Calculated properties

| Formula | Space group | Functional | Result |
|---|---|---|---|
| Cu4Gd3Ge4 | Immm, no. 71 | r2SCAN | Fermi-level DOS projected onto Gd 5d orbitals (per eV per Gd atom) 0.32; Fermi-level DOS projected onto Gd 4f orbitals (per eV per Gd atom) 0.021; Fermi-level DOS projected onto Cu 3d orbitals (per eV per Cu atom) 0.087; Fermi-level DOS projected onto Ge 4s orbitals (per eV per Ge atom) 0.013; Fermi-level DOS projected onto Ge 4p orbitals (per eV per Ge atom) 0.18 |
| Cu8Sr8O17 | C2/m, no. 12 | r2SCAN | Fermi-level DOS projected onto Sr 4d orbitals (per eV per Sr atom) 0.009; Fermi-level DOS projected onto Cu 3d orbitals (per eV per Cu atom) 0.38; Fermi-level DOS projected onto O 2p orbitals (per eV per O atom) 0.18 |
| Ga2Zn6La | P4/mmm, no. 123 | r2SCAN | Fermi-level DOS projected onto La 5d orbitals (per eV per La atom) 0.47; Fermi-level DOS projected onto La 4f orbitals (per eV per La atom) 0.11; Fermi-level DOS projected onto Zn 3d orbitals (per eV per Zn atom) 0.007; Fermi-level DOS projected onto Ga 4s orbitals (per eV per Ga atom) 0.085; Fermi-level DOS projected onto Ga 4p orbitals (per eV per Ga atom) 0.23 |
| LaYPt10 | Pmmm | r2SCAN | Fermi-level DOS projected onto La 5d orbitals (per eV per La atom) 0.21; Fermi-level DOS projected onto La 4f orbitals (per eV per La atom) 0.054; Fermi-level DOS projected onto Y 4d orbitals (per eV per Y atom) 0.24; Fermi-level DOS projected onto Pt 5d orbitals (per eV per Pt atom) 0.60 |
| Ti5TaSn2 | P-4m2 | r2SCAN | Fermi-level DOS projected onto Ti 3d orbitals (per eV per Ti atom) 1.17; Fermi-level DOS projected onto Ta 5d orbitals (per eV per Ta atom) 0.85; Fermi-level DOS projected onto Sn 5s orbitals (per eV per Sn atom) 0.015; Fermi-level DOS projected onto Sn 5p orbitals (per eV per Sn atom) 0.22 |
| VFeSi | Amm2 | r2SCAN | Fermi-level DOS projected onto V 3d orbitals (per eV per V atom) 1.23; Fermi-level DOS projected onto Fe 3d orbitals (per eV per Fe atom) 0.56; Fermi-level DOS projected onto Si 3p orbitals (per eV per Si atom) 0.091 |
| Nb4MnCo2Se12 | C2/m, no. 12 | r²SCAN+rVV10 | Fermi-level DOS projected onto Co 3d orbitals (per eV per Co atom) 0.17; Fermi-level DOS projected onto Mn 3d orbitals (per eV per Mn atom) 0.65; Fermi-level DOS projected onto Nb 4d orbitals (per eV per Nb atom) 0.52; Fermi-level DOS projected onto Se 4p orbitals (per eV per Se atom) 0.060 |
| L12 TiZn3 | Pm-3m | r2SCAN | Fermi-level DOS projected onto Ti 3d orbitals (per eV per Ti atom) 1.72; Fermi-level DOS projected onto Zn 3d orbitals (per eV per Zn atom) 0.015 |
| RhNiNb | Amm2, no. 38 | r2SCAN | Fermi-level DOS projected onto Nb 4d orbitals (per eV per Nb atom) 0.71; Fermi-level DOS projected onto Ni 3d orbitals (per eV per Ni atom) 0.34; Fermi-level DOS projected onto Rh 4d orbitals (per eV per Rh atom) 0.31 |
| In4Rh | P4/mmm, no. 123 | r2SCAN | Fermi-level DOS projected onto Rh 4d orbitals (per eV per Rh atom) 0.57; Fermi-level DOS projected onto In 5s orbitals (per eV per In atom) 0.076; Fermi-level DOS projected onto In 5p orbitals (per eV per In atom) 0.44 |
| ZnAuV4C2 | P-6m2, no. 187 | r2SCAN | Fermi-level DOS projected onto V 3d orbitals (per eV per V atom) 0.82; Fermi-level DOS projected onto Au 5d orbitals (per eV per Au atom) 0.083; Fermi-level DOS projected onto Zn 3d orbitals (per eV per Zn atom) 0.013; Fermi-level DOS projected onto C 2p orbitals (per eV per C atom) 0.027 |
| ReZr2 | P42/mnm, no. 136 | r2SCAN | Fermi-level DOS projected onto Zr 4d orbitals (per eV per Zr atom) 0.82; Fermi-level DOS projected onto Re 5d orbitals (per eV per Re atom) 0.64 |
| NiSr4 | Pm-3m, no. 221 | r2SCAN | Fermi-level DOS projected onto Sr 4d orbitals (per eV per Sr atom) 0.63; Fermi-level DOS projected onto Ni 3d orbitals (per eV per Ni atom) 0.22 |
| Pt4Pd3Fe2 | C2/m, no. 12 | r2SCAN | Fermi-level DOS projected onto Fe 3d orbitals (per eV per Fe atom) 0.71; Fermi-level DOS projected onto Pd 4d orbitals (per eV per Pd atom) 0.58; Fermi-level DOS projected onto Pt 5d orbitals (per eV per Pt atom) 0.56 |
| Ga2Cu3Ti3 | Pmmm, no. 47 | r2SCAN | Fermi-level DOS projected onto Ti 3d orbitals (per eV per Ti atom) 0.89; Fermi-level DOS projected onto Cu 3d orbitals (per eV per Cu atom) 0.14; Fermi-level DOS projected onto Ga 4s orbitals (per eV per Ga atom) 0.027; Fermi-level DOS projected onto Ga 4p orbitals (per eV per Ga atom) 0.23 |
| Al4Au3AgBa2 | P-4m2, no. 115 | r2SCAN | Fermi-level DOS projected onto Ba 5d orbitals (per eV per Ba atom) 0.76; Fermi-level DOS projected onto Ag 4d orbitals (per eV per Ag atom) 0.073; Fermi-level DOS projected onto Au 5d orbitals (per eV per Au atom) 0.091; Fermi-level DOS projected onto Al 3p orbitals (per eV per Al atom) 0.79 |
| InMn2Hf2 | Cmmm, no. 65 | r2SCAN | Fermi-level DOS projected onto Hf 5d orbitals (per eV per Hf atom) 0.73; Fermi-level DOS projected onto Mn 3d orbitals (per eV per Mn atom) 0.62; Fermi-level DOS projected onto In 5s orbitals (per eV per In atom) 0.063; Fermi-level DOS projected onto In 5p orbitals (per eV per In atom) 0.32 |
| ZnAuY3 | Cmcm, no. 63 | r2SCAN | Fermi-level DOS projected onto Y 4d orbitals (per eV per Y atom) 0.78; Fermi-level DOS projected onto Au 5d orbitals (per eV per Au atom) 0.087; Fermi-level DOS projected onto Zn 3d orbitals (per eV per Zn atom) 0.010 |
| Ga4YLa3 | P4/mmm, no. 123 | r2SCAN | Fermi-level DOS projected onto La 5d orbitals (per eV per La atom) 0.51; Fermi-level DOS projected onto La 4f orbitals (per eV per La atom) 0.072; Fermi-level DOS projected onto Y 4d orbitals (per eV per Y atom) 0.38; Fermi-level DOS projected onto Ga 4s orbitals (per eV per Ga atom) 0.039; Fermi-level DOS projected onto Ga 4p orbitals (per eV per Ga atom) 0.23 |
| Hf6WSb2 | P-62m | r2SCAN | Fermi-level DOS projected onto Hf 5d orbitals (per eV per Hf atom) 0.70; Fermi-level DOS projected onto W 5d orbitals (per eV per W atom) 0.59; Fermi-level DOS projected onto Sb 5s orbitals (per eV per Sb atom) 0.005; Fermi-level DOS projected onto Sb 5p orbitals (per eV per Sb atom) 0.072 |
| CaMn4Al8 | I4/mmm | r2SCAN | Fermi-level DOS projected onto Ca 3d orbitals (per eV per Ca atom) 0.29; Fermi-level DOS projected onto Mn 3d orbitals (per eV per Mn atom) 0.75; Fermi-level DOS projected onto Al 3p orbitals (per eV per Al atom) 0.21 |
| Ga2Ta3TiC2 | P3m1, no. 156 | r2SCAN | Fermi-level DOS projected onto Ti 3d orbitals (per eV per Ti atom) 0.76; Fermi-level DOS projected onto Ta 5d orbitals (per eV per Ta atom) 0.54; Fermi-level DOS projected onto Ga 4s orbitals (per eV per Ga atom) 0.007; Fermi-level DOS projected onto Ga 4p orbitals (per eV per Ga atom) 0.15; Fermi-level DOS projected onto C 2p orbitals (per eV per C atom) 0.062 |
| RhTiSi | P-62m, no. 189 | r2SCAN | Fermi-level DOS projected onto Ti 3d orbitals (per eV per Ti atom) 1.20; Fermi-level DOS projected onto Rh 4d orbitals (per eV per Rh atom) 0.68; Fermi-level DOS projected onto Si 3p orbitals (per eV per Si atom) 0.20 |
| VCu2 | P6/mmm | r2SCAN | Fermi-level DOS projected onto V 3d orbitals (per eV per V atom) 0.62; Fermi-level DOS projected onto Cu 3d orbitals (per eV per Cu atom) 0.065 |
| Au6Pd5Fe | Immm, no. 71 | r2SCAN | Fermi-level DOS projected onto Fe 3d orbitals (per eV per Fe atom) 1.46; Fermi-level DOS projected onto Pd 4d orbitals (per eV per Pd atom) 0.41; Fermi-level DOS projected onto Au 5d orbitals (per eV per Au atom) 0.14 |
| CrNb4Si3 | I4/mcm, no. 140 | r2SCAN | Fermi-level DOS projected onto Nb 4d orbitals (per eV per Nb atom) 0.54; Fermi-level DOS projected onto Cr 3d orbitals (per eV per Cr atom) 0.51; Fermi-level DOS projected onto Si 3p orbitals (per eV per Si atom) 0.11 |
| Gd2GaGe | Amm2 | r2SCAN | Fermi-level DOS projected onto Gd 5d orbitals (per eV per Gd atom) 0.53; Fermi-level DOS projected onto Gd 4f orbitals (per eV per Gd atom) 0.017; Fermi-level DOS projected onto Ga 4s orbitals (per eV per Ga atom) 0.008; Fermi-level DOS projected onto Ga 4p orbitals (per eV per Ga atom) 0.19; Fermi-level DOS projected onto Ge 4s orbitals (per eV per Ge atom) 0.006; Fermi-level DOS projected onto Ge 4p orbitals (per eV per Ge atom) 0.084 |
| Zn3ZrSc | Cmcm, no. 63 | r2SCAN | Fermi-level DOS projected onto Sc 3d orbitals (per eV per Sc atom) 1.23; Fermi-level DOS projected onto Zr 4d orbitals (per eV per Zr atom) 1.59; Fermi-level DOS projected onto Zn 3d orbitals (per eV per Zn atom) 0.021 |
| Y2Mo2Si2C | C2/m | r2SCAN | Fermi-level DOS projected onto Y 4d orbitals (per eV per Y atom) 0.22; Fermi-level DOS projected onto Mo 4d orbitals (per eV per Mo atom) 0.46; Fermi-level DOS projected onto Si 3p orbitals (per eV per Si atom) 0.071; Fermi-level DOS projected onto C 2p orbitals (per eV per C atom) 0.051 |
| YLaGe3 | Cmcm, no. 63 | r2SCAN | Fermi-level DOS projected onto La 5d orbitals (per eV per La atom) 0.68; Fermi-level DOS projected onto La 4f orbitals (per eV per La atom) 0.14; Fermi-level DOS projected onto Y 4d orbitals (per eV per Y atom) 0.97; Fermi-level DOS projected onto Ge 4s orbitals (per eV per Ge atom) 0.048; Fermi-level DOS projected onto Ge 4p orbitals (per eV per Ge atom) 0.32 |
| FeCo14Ir | Amm2 | r2SCAN | Fermi-level DOS projected onto Fe 3d orbitals (per eV per Fe atom) 0.37; Fermi-level DOS projected onto Co 3d orbitals (per eV per Co atom) 0.57; Fermi-level DOS projected onto Ir 5d orbitals (per eV per Ir atom) 0.46 |
| Sc3ZrAs4 | Cmmm | r2SCAN | Fermi-level DOS projected onto Sc 3d orbitals (per eV per Sc atom) 0.29; Fermi-level DOS projected onto Zr 4d orbitals (per eV per Zr atom) 0.58; Fermi-level DOS projected onto As 4s orbitals (per eV per As atom) 0.003; Fermi-level DOS projected onto As 4p orbitals (per eV per As atom) 0.078 |